Simulation summary

tetragonal Au5Zn4Ge in P4/mmm, (110)-oriented surface, 4.5 Å film by hybrid DFT (HSE06) => workfunction 4.62 eV
B19 MoIr in Pmma by rMS-RPBEl => DOS within ~0.4 eV of EF 0.697 states/eV per atom
monoclinic ZnHgSSe in Cc by DFT (PBEsol) => average nearest-neighbor distance around Hg (CN = 4) 2.601 Å, average nearest-neighbor distance around Zn (CN = 4) 2.386 Å
rhombohedral InGa4As2Sb3 in R3m, (11-20)-oriented surface, 4.3 Å film by DFT (PBEsol) => ionization potential 4.97 eV
MgCd4S3Se2 in R3m, (11-20) surface, 4.2 Å film by MS0 => ionization potential 6.11 eV
IrCo5Ni in I4mm, (100) surface, 5.1 Å film by DFT (PBEsol) (remark: doubtful: the cells may differ in a second way, such as a distortion that only some of them made, so their differences needn't come from the stated change) => workfunction 4.74 eV
tetragonal Sr4SbTe2Cl in I4/mmm, (100)-oriented surface, 9.8 Å film by hybrid DFT (HSE06) => computed minimum direct band gap 1.772 eV
rhombohedral Al7P6As in R3m, neutral missing P atom (v_P) (site 3 of 6), 56-atom cell, from the pure elements by hybrid DFT (HSE06) (remark: doubtful: it includes the strain energy of another functional's geometry) => energy of formation 4.47 eV
hexagonal AuAl in P-6m2, Ge on the Al site (Ge_Al), 1 in 12 by N12 => DOS within ~0.4 eV of EF 0.283 states/eV per atom
monoclinic Rb2ThSnS4 in P2/m by hybrid DFT (HSE06) => computed maximum bandgap in the neighbourhood of the Fermi energy 2.019 eV, computed occupied-unoccupied gap 2.019 eV
cubic Ta4SiSe8 in F-43m by optB88-vdW => DOS within ~0.4 eV of EF 0.586 states/eV per atom
tetragonal MgLaCu2Al in I-4m2 by DFT (r2SCAN) => DOS within ~0.2 eV of EF 0.766 states/eV per atom